Calculated properties

## TiAl2Si [I-4m2], on the lattice of ZrAl2Si
PBEsol results
remark: doubtful
phonon-limited basal-plane resistivity at 300 K: 46.87 μΩ-cm
e-ph resistivity at 300 K (I ∥ c): 110.5 μΩ-cm
λep: 0.261
electronic mean free path at T = 300 K: 8.035 nm

## GaZn2Zr [P4/mmm, #123]
PBEsol results
phonon-limited basal-plane resistivity at 300 K: 12.10 μΩ-cm
e-ph resistivity at 300 K (I ∥ c): 15.42 μΩ-cm
λep: 0.246
electronic mean free path at T = 300 K: 12.99 nm

## Mo2V3 [I4/mmm, #139]
r2SCAN results
phonon-limited basal-plane resistivity at 300 K: 12.00 μΩ-cm
e-ph resistivity at 300 K (I ∥ c): 18.44 μΩ-cm
λep: 0.763
electronic mean free path at T = 300 K: 5.047 nm

## Ti2S [P63/mmc, #194], at the lattice parameters of Zr2S
r2SCAN results
remark: doubtful
phonon-limited basal-plane resistivity at 300 K: 151.9 μΩ-cm
e-ph resistivity at 300 K (I ∥ c): 118.8 μΩ-cm
λep: 0.432
electronic mean free path at T = 300 K: 2.171 nm
expt.: unstrained Ti2S (Pnnm): resistivity 300 μΩ cm (293 K)

## Al2MgHf [P4/mmm, #123], at the lattice parameters of HfZnAl2
PBEsol results
phonon-limited basal-plane resistivity at 300 K: 5.568 μΩ-cm
e-ph resistivity at 300 K (I ∥ c): 5.326 μΩ-cm
λep: 0.141
electronic mean free path at T = 300 K: 28.04 nm

## T′-phase CuLa2O4, under biaxial strain of -2% in the (001) plane
PBEsol results
phonon-limited basal-plane resistivity at 300 K: 11.78 μΩ-cm
λep: 0.134
electronic mean free path at T = 300 K: 23.02 nm

## VWTa4 [P4/mmm, #123]
r2SCAN results
phonon-limited basal-plane resistivity at 300 K: 16.36 μΩ-cm
e-ph resistivity at 300 K (I ∥ c): 33.42 μΩ-cm
λep: 0.810
electronic mean free path at T = 300 K: 3.625 nm

## Al2Mg6Ba [P4/mmm, #123]
r2SCAN results
phonon-limited basal-plane resistivity at 300 K: 12.93 μΩ-cm
e-ph resistivity at 300 K (I ∥ c): 12.97 μΩ-cm
λep: 0.288
electronic mean free path at T = 300 K: 14.30 nm